Computed values

formula  system  method  remark  result
Si0.5Ge0.5(100)-2×1 with one H saturating the dangling bond of each dimer atom  etch step (*Ge)(*Si)(*SiH)GeH + H(g) → (*Si)(*SiH)GeH2 + *Ge• (H• breaking the Ge-Ge back bond), at a site with one Ge that starts bonded to H at 1.54, Si at 2.40, Si at 2.46 and Ge at 2.44 Å, whose 2.44 Å bond breaks, 1.22 nm² cell  HSE06-D3(BJ)//r²SCAN+rVV10 with a ωB97M-V cluster correction  not checked against measurements; one random arrangement of the alloy  ΔE_rxn from isolated reactants to product -0.97 eV
reaction HCOOH* → HCO* + OH* on Ir(211) precovered with 1.6 (MeCp) per nm²  1.82 nm² surface supercell  RPBE//rev-vdW-DF2  not checked against measurements  ΔEr (each adsorbed species calculated separately) -0.81 eV
reaction RhO(EtCp)* → Rh(EtCp)* + O* on Rh(100)  -  optB88-vdW//rev-vdW-DF2  this method puts whole depositions too far uphill; a bond is so stretched that an adsorbate may be little more than its pieces  ΔEr (each adsorbed species calculated separately) -0.17 eV
surface Al–N(CH3)2 bond scission, Al(N(CH3)2)3F* → Al(N(CH3)2)2F* + N(CH3)2*, on the Al-terminated (110) surface of D023 ZrAl3  -  RPBE//rev-vdW-DF2  this method puts whole depositions too far uphill  ΔEr (each adsorbed species calculated separately) -1.48 eV
surface reaction Me-amd(ads) + NH3(ads) → HMe-amd(ads) + NH2(ads) on Co(0001)  HMe-amd: N,N'-dimethylacetamidine, Me-amd: N,N'-dimethylacetamidinate  rev-vdW-DF2  not checked against measurements  ΔEr (each adsorbed species calculated separately) 0.34 eV
Al(C2H5)* → Al* + C2H5* on the Al/Ru-terminated RuAl(110) surface  -  RPBE//rev-vdW-DF2  this method puts whole depositions too far uphill  ΔEr (each adsorbed species calculated separately) 0.71 eV
amorphous SiO2 with an OH coverage of 4.1 nm⁻²  etch step (*O)2SiF2 + HF(g) + NH3(g) → (*O)SiF3 + *OH + NH3(g) (HF breaking the Si-O back bond, with NH3 as the proton's relay; once the site has reacted with 1 HF), Si site, starting bonds (Å): F 1.57, F 1.57, O 1.61, O 1.61, cell 1.45 nm²  ωB97M-V//r²SCAN+rVV10  not checked against measurements; one patch of a glass that a learned potential made; one site of one small amorphous model; the surface is metastable, as it has a lower form  reaction energy ΔE = E(separated products) − E(separated reactants) -0.34 eV; lowest reaction energy found among the sites, separated reactants to separated products -0.58 eV; ΔE from separated reactants to adsorbed products, prior to desorption -1.02 eV
Pt(CH2CHCH2)2(ads) → Pt(CH2CHCH2)(ads) + CH2CHCH2(ads) on Pt(111)  -  r²SCAN+rVV10//rev-vdW-DF2  this method puts whole depositions too far uphill  ΔEr (each adsorbed species calculated separately) -0.30 eV